Calculated properties

With r2SCAN, we obtain for SrCu3Pd4O12 (Im-3, cubic) a ⟨μ_spin(Cu)⟩ including induced moments of 0.91 μ_B.
Calculations on Sr4MnFe3O12 (Im-3m, cubic) with r2SCAN yield a ⟨μ_spin(Mn)⟩ including induced moments of 3.29 μ_B and a ⟨μ_spin(Fe)⟩ including induced moments of 3.88 μ_B.
Calculations on Co2Te3 (R-3c, rhombohedral) with r2SCAN yield a ⟨μ_spin(Co)⟩ including induced moments of 0.97 μ_B.
With r2SCAN+U, we obtain for MnPaAsO6 (P-31c, trigonal) a ⟨μ_spin(Mn)⟩ including induced moments of 5 μ_B.
With r2SCAN+U, we obtain for Co2Nb2O7 (C2/m, monoclinic) a ⟨μ_spin(Co)⟩ including induced moments of 3 μ_B.
With r2SCAN+U, we obtain for GdMn2O5 (Pbam) a ⟨μ_spin(Gd)⟩ including induced moments of 7 μ_B.
Calculations on Sr3FeGe2O9 (P-3m1) with r2SCAN yield a ⟨μ_spin(Fe)⟩ including induced moments of 3.98 μ_B.
With r2SCAN, we obtain for BaRhNbO6 (C2, monoclinic) (remark: Some of its fitted couplings may be false, so none of these values can be relied on) a ⟨μ_spin(Rh)⟩ including induced moments of 2 μ_B.
With r2SCAN, we obtain for TiFeGe (Pnma, orthorhombic) a ⟨μ_spin(Fe)⟩ including induced moments of 2.03 μ_B.
Calculations on Gd2ReO5 (P4/n, tetragonal) with r2SCAN yield a ⟨μ_spin(Gd)⟩ including induced moments of 7 μ_B.
Calculations on CuFeAsO6 (C2/c, monoclinic) with r2SCAN+U yield a ⟨μ_spin(Cu)⟩ including induced moments of 1 μ_B and a ⟨μ_spin(Fe)⟩ including induced moments of 3 μ_B.
With r2SCAN+U, we obtain for EuI2 (europium(II) iodide) (P21/c, monoclinic) a ⟨μ_spin(Eu)⟩ including induced moments of 6.96 μ_B.